Simulation summary

Na4Zn3Ni9O16 in P-1 by DFT (r2SCAN) -> CV per unit volume at 298 K (r²SCAN, harmonic) 3.51 MJ/(m³·K)